Calculated properties

| Formula | Symmetry | Case | Theory | Result |
|---|---|---|---|---|
| α-Bi<sub>2</sub>Mo<sub>3</sub>O<sub>12</sub> | - | mobile electrons | r²SCAN+SOC | 600 K Seebeck coefficient when doped to 1e+18 carriers per cubic centimeter -714 μV/K; 600 K Seebeck coefficient when doped to 1e+19 carriers per cubic centimeter -516 μV/K; 600 K Seebeck coefficient when doped to 1e+20 carriers per cubic centimeter -319 μV/K; 600 K Seebeck coefficient when doped to 1e+21 carriers per cubic centimeter -132 μV/K |
| orthorhombic Sr<sub>4</sub>GaRuO<sub>8</sub> | Cmmm, orthorhombic | - | r2SCAN | net magnetic moment μ 0.00 Bohr magnetons per atom |
| tetragonal SrLaRu<sub>2</sub>Ge<sub>2</sub> | P4mm, tetragonal | - | r2SCAN | rms Fermi velocity √⟨v_F²⟩ 0.28 ×10⁶ m/s; logarithmic average phonon frequency ω<sub>log</sub> 13 meV; Allen–Dynes root-mean-square phonon frequency ω<sub>2</sub> 16 meV; λ⟨ω²⟩ 100 meV²; phonon energy ħω where cumulative λ(ω) reaches λ/2 13 meV; highest phonon energy ħω_max 31 meV |
| SrCuF5 | C2/c | - | r²SCAN and HSE06 | ω<sub>LO</sub>,max 639 cm⁻¹ |
| orthorhombic CaNbO<sub>2</sub>N | Pmc2<sub>1</sub>, orthorhombic | p-type carriers | r²SCAN+SOC | 600 K Seebeck coefficient when doped to 1e+18 carriers per cubic centimeter 706 μV/K; 600 K Seebeck coefficient when doped to 1e+19 carriers per cubic centimeter 508 μV/K; 600 K Seebeck coefficient when doped to 1e+20 carriers per cubic centimeter 311 μV/K; 600 K Seebeck coefficient when doped to 1e+21 carriers per cubic centimeter 129 μV/K |
| orthorhombic PdS<sub>2</sub> | - | - | r²SCAN+rVV10 | average on-site harmonic force constant for palladium 193 N/m; average on-site harmonic force constant for sulfur 187 N/m |
| Ca4Bi6O13 | Amm2 | - | r2SCAN | high-frequency dielectric constant ε<sub>∞</sub> 4.98; ionic permittivity 23.9; refractive index 2.23; linear birefringence 0.210; reflectance R (hν < E<sub>g</sub>) 0.145; electronic polarizability α<sub>e</sub> 51.1 Å³ per formula unit |
| tetragonal BaC<sub>2</sub> | - | - | HSE06 | high-frequency dielectric constant ε<sub>∞</sub> 3.22; refractive index 1.80; linear birefringence 0.119; reflectance R (hν < E<sub>g</sub>) 0.081; electronic polarizability α<sub>e</sub> 7.06 Å³ per formula unit |
| monoclinic AgMgGaSe<sub>3</sub> | Cm, monoclinic | - | r2SCAN | refractive index with the optical electric field at polar angle 42° from the z-axis and azimuthal angle 0° from the x-axis 2.481; refractive index with the optical electric field at polar angle 48° from the z-axis and azimuthal angle 180° from the x-axis 2.510; refractive index n<sub>b</sub> (E ∥ b) 2.542 |
| KVO2(SO4) | P212121 | at 300 K | r2SCAN | frequency at 50% cumulative lattice thermal conductivity for 100 nm grains 66 cm⁻¹; frequency at 90% cumulative lattice thermal conductivity for 100 nm grains 724 cm⁻¹ |
| rhombohedral NaNdSe<sub>2</sub> | R-3m, rhombohedral | - | r²SCAN and r²SCAN+rVV10 | high-frequency dielectric constant ε<sub>∞</sub> 5.64; ionic permittivity 8.55; refractive index 2.38; linear birefringence 0.307; reflectance R (hν < E<sub>g</sub>) 0.166; electronic polarizability α<sub>e</sub> 15.6 Å³ per formula unit |
| Cs3Fe2F9 | P63/mmc | - | HSE06 | high-frequency dielectric constant ε<sub>∞</sub> 2.28; refractive index 1.51; linear birefringence 0.010; reflectance R (hν < E<sub>g</sub>) 0.041; electronic polarizability α<sub>e</sub> 18.4 Å³ per formula unit |
| orthorhombic Ag<sub>2</sub>FeF<sub>5</sub> | Immm, orthorhombic | - | r²SCAN+U | average vibrational frequency of the silver atoms 85 cm⁻¹; average vibrational frequency of the iron atoms 276 cm⁻¹; average vibrational frequency of the fluorine atoms 264 cm⁻¹ |
| Tl3TaS4 | I-43m | holes | r²SCAN+SOC | 600 K Seebeck coefficient when doped to 1e+18 carriers per cubic centimeter 753 μV/K; 600 K Seebeck coefficient when doped to 1e+19 carriers per cubic centimeter 555 μV/K; 600 K Seebeck coefficient when doped to 1e+20 carriers per cubic centimeter 357 μV/K; 600 K Seebeck coefficient when doped to 1e+21 carriers per cubic centimeter 165 μV/K |
| rhombohedral BaNb<sub>2</sub>O<sub>3</sub>(PO<sub>4</sub>)<sub>2</sub> | R-3m, rhombohedral | p-type carriers | HSE06+SOC | 300 K Seebeck coefficient when doped to 1e+18 carriers per cubic centimeter 743 μV/K; 300 K Seebeck coefficient when doped to 1e+19 carriers per cubic centimeter 544 μV/K; 300 K Seebeck coefficient when doped to 1e+20 carriers per cubic centimeter 347 μV/K; 300 K Seebeck coefficient when doped to 1e+21 carriers per cubic centimeter 152 μV/K |
| rhombohedral ScIn<sub>2</sub>CrO<sub>6</sub> | R3, rhombohedral | - | r²SCAN+U | average on-site harmonic force constant for scandium 247 N/m; average on-site harmonic force constant for indium 259 N/m; average on-site harmonic force constant for chromium 341 N/m; average on-site harmonic force constant for oxygen 198 N/m |